3C-SiC, defect pair of substitutional N on the C site and a C vacancy, 3C polytype, charge 0, spin 1/2, about Cs symmetry, nucleus: C with 4 Si at 1.87 to 1.89 Å, 1.87 Å from the atom with the most spin, mean of 2 alike; r2SCAN on HSE06 geometries; net spin on the atom (in its Voronoi cell) 0.021 electrons
diamond cubic Si, defect pair of substitutional Al and substitutional B, charge -1, spin 1/2, about C3v symmetry, nucleus: Si with 1 B at 2.04 Å and 3 Si at 2.39 to 2.40 Å, 2.04 Å from the atom with the most spin, mean of 3 alike; HSE06 (remark: probably depends on the cell's size); net spin on the atom (in its Voronoi cell) 0.015 electrons; net s spin on the atom (in its PAW sphere) -0.001 electrons; net p spin on the atom (in its PAW sphere) 0.001 electrons; net d spin on the atom (in its PAW sphere) 0.005 electrons
monoclinic HfO2, substitutional C on the O site, charge +3, spin 1/2, on the O site with 3 Hf at a mean 2.08 Å, about C1 symmetry, nucleus: Hf with 6 O at 2.06 to 2.19 Å and 1 C at 2.31 Å, 2.31 Å from the atom with the most spin; DD-PBE0 on HSE06 geometries; net spin on the atom (in its Voronoi cell) 0.091 electrons
α-quartz SiO2 (space group #154), defect pair of substitutional Al on the Si site and interstitial F, charge +1, spin 1/2, about C1 symmetry, nucleus: Si with 4 O at 1.59 to 1.66 Å, 1.66 Å from the atom with the most spin; PBEsol on HSE06 geometries (remark: a lower, rearranged state exists; HSE06, which gave the structure, may spread the hole too far); net spin on the atom (in its Voronoi cell) -0.007 electrons
β-Si3N4, defect pair of substitutional O on the N site and substitutional P on the Si site, charge -1, spin 1/2, on the N site with 3 Si at a mean 1.73 Å, about C1 symmetry, nucleus: Si with 4 N at 1.72 to 1.74 Å, 2.58 Å from the atom with the most spin; DD-PBE0 on HSE06 geometries (remark: this charge is never the stable one); net spin on the atom (in its Voronoi cell) 0.043 electrons
α-Al2O3 (space group R-3c), Zn on Al's site, charge +1, spin 1, about C3 symmetry, nucleus: Al with 6 O at 1.84 to 1.98 Å, 1.9 Å from the atom with the most spin, mean of 3 alike; PBEsol on HSE06 geometries; net spin on the atom (in its Voronoi cell) -0.001 electrons
orthorhombic Si2N2O (space group #36), defect pair of an O vacancy and a Si vacancy, charge -1, spin 1/2, about C1 symmetry, nucleus: Si with 1 O at 1.63 Å and 3 N at 1.69 to 1.76 Å, 1.69 Å from the atom with the most spin; DD-PBE0 on HSE06 geometries; net spin on the atom (in its Voronoi cell) 0.007 electrons